Q: What does RPBE on r2SCAN+rVV10 geometries give for single Ta atom on free-standing monolayer 1H-MoTe2 with one Te of the top layer substituted by O (remark: the same calculation in r2SCAN+rVV10 missed its lab check)?
A: The E_sheet + E_free atom − E_sheet+atom at the most stable site is 5.70 eV and the energy relative to an adatom on the pristine sheet at its deepest site is -4.03 eV.

Task: estimate the r²SCAN result for Si on As's site next to a vacancy of As in zinc-blende GaAs [F-43m] (in its lowest form at each charge).
Answer: lowest eigenvalue of the elastic dipole tensor in charge state 0 (positive for lattice expansion) -10.8 eV, second-largest principal component of the elastic dipole tensor for charge state 0 (positive if the defect expands the lattice) -2.2 eV and highest principal component of the elastic dipole tensor, P_max (charge state 0, positive for expansion of the host) -0.3 eV

Q: What does r2SCAN with a full core hole give for an O atom (neighbours Zn at 1.88 Å (which has 4 O), In at 2.09 Å (5 O), In at 2.13 Å (6 O); 3.49 Å from the defect) at an O vacancy (charge +2; the missing O was bonded to 3 In; nearest metals In at 2.1 Å, In at 2.5 Å, In at 2.8 Å, Zn at 3.0 Å and Zn at 3.3 Å) in amorphous In-Zn oxide (In:Zn = 2:1) (1 eV broadening, energy scale calibrated to ZnO's measured peak) (remark: such values missed their lab check; a learned potential made the glass; includes a lasting rearrangement of the glass)?
A: The rising-edge energy at 0.25 Mb in the O K-edge absorption spectrum is 531.26 eV, the centroid energy of the O K-edge absorption spectrum between 528 and 548 eV is 538.35 eV, the O K-edge XANES peak energy (peak 1 of 4) is 533.3 eV, the hν at the 2nd of 4 O K-edge absorption maxima is 536.6 eV, the energy of the 3rd of 4 peaks in the O K-edge XAS spectrum is 540.7 eV and the 4th peak energy in O K-XANES (of 4 peaks) is 545.5 eV.

Q: What does RPBE on rescaled r2SCAN geometries give for a suspended (100)-oriented film, 5.01 nm in thickness, of Ir (iridium) [Fm-3m] (thickness of 26 atomic planes)?
A: The N(EF) is 1.02 states/(eV atom).

Task: estimate the harmonic transition-state theory on rev-vdW-DF2 result for the reaction AlH2(Cp)* → AlH2* + (Cp)* on Al-terminated NiAl(100) (remark: this method missed its lab check on barriers; an adsorbate's ring lies on the surface, and has nearly left its metal; the barrier may be far too high, as the top wasn't joined to the reactant; no saddle, as the path falls straight to the products).
Answer: log10 kf(200 °C) in s⁻¹ 8.9, log10 kf(300 °C) in s⁻¹ 9.8 and log10 kf(400 °C) in s⁻¹ 10.4

Q: What does binary-encounter-Bethe (BEB) theory on G0W0 levels//ωB97X-D3(BJ) give for gaseous RhOBr2 (name: dibromooxorhodium) (remark: not checked against measurements)?
A: The total ionization cross section at an incident electron energy of 10 eV is 0.000843 Å², the total ionization cross section at an incident electron energy of 12 eV is 0.602 Å², the total ionization cross section at an incident electron energy of 15 eV is 2.71 Å², the total ionization cross section at an incident electron energy of 20 eV is 6.17 Å², the total ionization cross section at an incident electron energy of 30 eV is 10.6 Å² and the total ionization cross section at an incident electron energy of 50 eV is 14.1 Å².

Q: What does r2SCAN with HSE06 band edges give for Rh on La's site in hexagonal La2O3 [P-3m1] (remark: a further charge may be stable)?
A: The highest stable charge state is 3 e.

Task: estimate the r2SCAN+rVV10 result for the band of the umbrella of CH3 bonded to C (one mode per cell) at the reacting site after the step O-H* + Si(nPr)Cl3 → O-Si(nPr)Cl2* + HCl on hydroxyl-covered (0001) face of alpha-Al2O3 with 15.3 bridged OH groups/nm² (A_cell = 1.4 nm²) (remark: not checked against measurements; the product may have lower forms).
Answer: IIR per cell (E ⊥ surface) 0.1 km/mol

Task: estimate the r²SCAN result for the O atom (of those within 4 Å) whose 1s level changes most at an O vacancy (charge +2) in Ga-Zn-O in the amorphous phase (Ga:Zn at. ratio 2:1) (remark: such values missed their lab check; a learned potential made the glass; some sites include a lasting rearrangement of the glass).
Answer: ⟨abs(C_Q)⟩ of ¹⁷O over 9 sites bonded to 3 Ga 6.08 MHz, ¹⁷O C_Q magnitude (mean of the 3 sites with 3 Ga and 1 Zn neighbors) 3.71 MHz and ¹⁷O C_Q magnitude (mean of the 3 sites with 1 Ga and 3 Zn neighbors) 4.22 MHz

Task: estimate the HSE06 ΔSCF on r2SCAN+rVV10 geometries result for a C atom (bonded to 3 H and Ga; one of 2 alike) of intact adsorbed GaMe2(OiPr) on (101) face of alpha-cristobalite SiO2 carrying 4.9 hydroxyls per square nanometre as single silanols (coverage 0.61 × 10¹⁴ cm⁻²) (remark: not checked against measurements).
Answer: core-level C 1s binding-energy shift (relative to C bonded to 3 H and Ga in gaseous GaMe2(OiPr), a mean over 2 such atoms) -0.64 eV

Task: estimate the PBE0-D3(BJ)//ωB97X-D3(BJ) result for the gas-phase conversion of Si(OCH3)4 to Si(NHNH2)(OCH3)3 via protonolysis by N2H4 with release of CH3OH.
Answer: 298 K reaction enthalpy 45.8 kJ mol⁻¹

Task: estimate the r2SCAN ΔSCF on r2SCAN+rVV10 geometries result for a C atom (bonded to 3 H and Si; one of 4 alike) of intact adsorbed SiMe3(NHSiMe3) on bare Mo(110) (coverage 0.89 per nm²) (remark: not checked against measurements; the hole is probably overscreened in this small cell; a charge-transfer final state, so the main line may lie higher).
Answer: core-level C 1s binding-energy shift (relative to C bonded to 3 H and Si in gaseous SiMe3(NHSiMe3), a mean over 4 such atoms, after adding the adsorbate-free surface's work function) 0.15 eV and final-state (screening) part of the C 1s shift (relative to C bonded to 3 H and Si in gaseous SiMe3(NHSiMe3), a mean over 4 such atoms, after adding the adsorbate-free surface's work function) -1.43 eV

Q: What does rev-vdW-DF2 give for solid Ni(tBu-dad)2 (molecular crystal, space group P21/c) (remark: this method missed its lab check on differences between like compounds; this functional's sublimation energies depend on the pseudopotentials)?
A: The electronic sublimation energy (no vibrational corrections) is 127.5 kJ mol⁻¹, the ΔH_sub(298 K) is 124.7 kJ mol⁻¹, the energy cost of breaking up the lattice into free molecules without geometry relaxation is 129.1 kJ mol⁻¹ and the conformational energy change from the in-crystal to the relaxed gas-phase geometry is -1.6 kJ mol⁻¹.

Task: estimate the r²SCAN result for vacancy-mediated migration of niobium in ZrB2 (zirconium diboride) [P6/mmm] (substituting for Zr, as a complex with a vacant Zr site) (remark: not checked against measurements; activation energies built on it missed their lab check).
Answer: migration energy in the (001) plane 6.67 eV, Em (3D), upper bound 8.36 eV and highest transition-state energy among the impurity hops, referenced to the ground-state impurity–vacancy complex 6.67 eV

Q: What does HSE06 on r2SCAN geometries give for Si3Ge (P-4m2) with P on 1.04% of the Si sites (3.8×10²⁰ cm⁻³) (ordered alloy, periodic array of neutral dopants, site beside 4 Si, at the undoped r2SCAN lattice, site symmetry -42m, no spin-orbit coupling) (remark: this method missed its lab check; another form is close in energy, and other methods may prefer it)?
A: The theoretical Δ(EC − EV) of the pristine host with the same density n of jellium-compensated electrons is -0.017 eV.

Task: estimate the HSE06 result for C on O's site next to Y on Hf's site in HfO2 [Pca21] (charge 0, spin 1/2, on the O site with 4 Hf at a mean 2.18 Å, about C1 symmetry, nucleus: Hf with 6 O at 2.06 to 2.24 Å and 1 C at 2.38 Å, 2.38 Å from the atom with the most spin) (remark: the electron may be partly the host's own; the isotropic part lacks core polarization).
Answer: ¹⁷⁷Hf A-tensor eigenvalue of smallest magnitude 64.2 MHz, principal component of A(¹⁷⁷Hf) with the second-largest magnitude 65.6 MHz and hafnium-177 hyperfine interaction tensor eigenvalue farthest from zero 86.1 MHz